Simulation summary

formula; case; theory; remark; result
interstitial H in amorphous In-Ga-Zn oxide (In:Ga:Zn = 3:1:2); 168-atom sample no. 7; r2SCAN + transition-state theory; "a learned potential made the glass; the activation energy is too high, to judge by measurements"; "defect diffusivity at 100 °C in charge state +1, as log10(D in cm²/s) -17.6; defect diffusivity at 200 °C in charge state +1, as log10(D in cm²/s) -14.0; defect diffusivity at 300 °C in charge state +1, as log10(D in cm²/s) -11.7; defect diffusivity at 400 °C in charge state +1, as log10(D in cm²/s) -10.0"
amorphous indium gallium zinc oxide (In:Ga:Zn = 1:2:1 in atomic ratio) with interstitial hydrogen; N = 171 atoms, sample 1; HSE06 (relaxed in HSE06) + transition-state theory with r2SCAN prefactors; "a learned potential made the glass; the activation energy is too high, to judge by measurements"; "defect diffusivity at 100 °C in charge state +1, as log10(D in cm²/s) -18.6; defect diffusivity at 200 °C in charge state +1, as log10(D in cm²/s) -14.8"
hydrogen interstitial (H_i) in amorphous In-Si oxide with In:Si = 5:1; N = 155 atoms, sample 4; HSE06 + transition-state theory with r2SCAN prefactors; "a learned potential made the glass; the activation energy is too high, to judge by measurements on In-Ga-Zn oxides"; "defect diffusivity at 100 °C in charge state +1, as log10(D in cm²/s) -19.3; defect diffusivity at 200 °C in charge state +1, as log10(D in cm²/s) -15.5; defect diffusivity at 300 °C in charge state +1, as log10(D in cm²/s) -13.0; defect diffusivity at 400 °C in charge state +1, as log10(D in cm²/s) -11.2"
hydrogen interstitial (H_i) in amorphous Sn-Zn oxide with Sn:Zn = 1:1; N = 155 atoms, sample 3; HSE06 + transition-state theory with r2SCAN prefactors; "a learned potential made the glass; the activation energy is too high, to judge by measurements on In-Ga-Zn oxides"; "defect diffusivity at 100 °C in charge state +1, as log10(D in cm²/s) -16.0; defect diffusivity at 200 °C in charge state +1, as log10(D in cm²/s) -13.0; defect diffusivity at 300 °C in charge state +1, as log10(D in cm²/s) -11.2; defect diffusivity at 400 °C in charge state +1, as log10(D in cm²/s) -9.9"
interstitial H in amorphous In-Ga-Zn oxide (In:Ga:Zn = 2:3:1); 174-atom sample no. 6; HSE06 (relaxed in HSE06) + transition-state theory with r2SCAN prefactors; "a learned potential made the glass; the activation energy is too high, to judge by measurements"; "defect diffusivity at 100 °C in charge state +1, as log10(D in cm²/s) -20.4; defect diffusivity at 200 °C in charge state +1, as log10(D in cm²/s) -16.4; defect diffusivity at 300 °C in charge state +1, as log10(D in cm²/s) -13.9; defect diffusivity at 400 °C in charge state +1, as log10(D in cm²/s) -12.1"